Simulation summary

| Crystal | Symmetry | System | Theory | Remark | Result |
|---|---|---|---|---|---|
| MgMo2Si2(100) surface | P4/mbm | 13.2 Å thick film | rev-vdW-DF2 | - | mean density of states in a window of roughly ±0.2 eV centred on E_F 0.614 states/eV per atom |
| Ca2Mg3Au2Ga | Cm | - | GGA-PBEsol | - | mean density of states in a window of roughly ±0.2 eV centred on E_F 0.490 states/eV per atom; modulus of rigidity (Hill average) 21.28 GPa; VRH Young's modulus 56.15 GPa; ν_H 0.319; polycrystalline longitudinal sound velocity 3.731 km/s; transverse sound velocity v_t of the polycrystalline aggregate 1.922 km/s |
| IrCo3Ni2(11-20) surface | P3m1 | 7.7 Å thick film | HISS | - | mean density of states in a window of roughly ±0.2 eV centred on E_F 0.173 states/eV per atom; DOS spin polarization near E_F 23.84 % |
| Ca4PdAu2Ag(11-20) surface | R-3m | 12.6 Å thick film | optPBE-vdW | - | mean density of states in a window of roughly ±0.2 eV centred on E_F 0.662 states/eV per atom |
| Ba2NiCu(11-20) surface | R3m | 8.6 Å thick film | r²SCAN | - | mean density of states in a window of roughly ±0.2 eV centred on E_F 0.813 states/eV per atom |
| YSc2Te4(001) surface | C2/m | 6.4 Å thick film | r²SCAN | - | mean density of states in a window of roughly ±0.2 eV centred on E_F 0.502 states/eV per atom |
| ScNiGa2 | Cmcm | (010) surface, 9.5 Å film | HSE06 | - | mean density of states in a window of roughly ±0.2 eV centred on E_F 0.432 states/eV per atom |
| titanium monoboride(100) surface | Cmcm | 9.8 Å thick film | LDA | - | mean density of states in a window of roughly ±0.2 eV centred on E_F 0.574 states/eV per atom |
| WPt8(001) surface | I4/mmm | 3.9 Å thick film | HSE06 | - | mean density of states in a window of roughly ±0.2 eV centred on E_F 0.637 states/eV per atom |
| Y2ScZn(110) surface | P4mm | 7.3 Å thick film | HISS | - | mean density of states in a window of roughly ±0.2 eV centred on E_F 1.160 states/eV per atom |
| TiTaMo4(100) surface | Cmmm | 6.7 Å thick film | GGA-PBEsol | - | mean density of states in a window of roughly ±0.2 eV centred on E_F 1.157 states/eV per atom |
| Mg5Zr4(100) surface | I4/mmm | 9.8 Å thick film | rMS-RPBEl | doubtful | mean density of states in a window of roughly ±0.2 eV centred on E_F 0.702 states/eV per atom |
| Ti3Te4(110) surface | C2/m | 3.6 Å thick film | MVS | - | mean density of states in a window of roughly ±0.2 eV centred on E_F 1.874 states/eV per atom |
| Ti2VGe6(001) surface | C222 | 20.0 Å thick film | HSE06 | - | mean density of states in a window of roughly ±0.2 eV centred on E_F 0.383 states/eV per atom |
| MnFeB3 | Cmcm | (001) surface, 5.9 Å film | r2SCAN+rVV10 | - | mean density of states in a window of roughly ±0.2 eV centred on E_F 0.311 states/eV per atom; DOS spin polarization near E_F -33.09 %; largest local spin magnetic moment μ_spin 2.949 Bohr magnetons |
| CoPt2Pd | R-3m | (11-20) surface, 5.4 Å film | r²SCAN | - | mean density of states in a window of roughly ±0.2 eV centred on E_F 0.984 states/eV per atom; DOS spin polarization near E_F -50.33 %; largest local spin magnetic moment μ_spin 2.284 Bohr magnetons |
| ordered PdGe0.5Si0.5 | P21 | - | HSE06 | - | mean density of states in a window of roughly ±0.2 eV centred on E_F 0.220 states/eV per atom |
| La3Ti2N6 | - | (101) film, about 8 Å thick (on the ordered crystal's own axes) | r²SCAN | - | mean density of states in a window of roughly ±0.2 eV centred on E_F 0.278 states/eV per atom |
| Ca2NiCu | R3m | - | HSE06 | - | mean density of states in a window of roughly ±0.2 eV centred on E_F 0.485 states/eV per atom |
| RhPt3 | I4/mmm | - | WC | - | mean density of states in a window of roughly ±0.2 eV centred on E_F 1.885 states/eV per atom; Fermi-surface average of v_F 3.486 10⁵ m/s |
| Zr2TiGa2 | P4/mbm | - | HISS | - | mean density of states in a window of roughly ±0.2 eV centred on E_F 0.308 states/eV per atom; DOS spin polarization near E_F 16.31 %; largest local spin magnetic moment μ_spin 1.454 Bohr magnetons |
| Mg5AgSn4 | P4/mmm | - | HSE06 | - | mean density of states in a window of roughly ±0.2 eV centred on E_F 0.346 states/eV per atom |
| V3WCr(001) surface | C2/m | 5.8 Å thick film | r²SCAN | - | mean density of states in a window of roughly ±0.2 eV centred on E_F 1.099 states/eV per atom |
| TiPt7 | I4/mmm | - | r2SCAN+SOC | - | mean density of states in a window of roughly ±0.2 eV centred on E_F 0.821 states/eV per atom |